First-principles data

We ran DFT (PBEsol) on monoclinic Sr4S2BrCl3 (space group Cm) and found that its static relative permittivity is 7.1.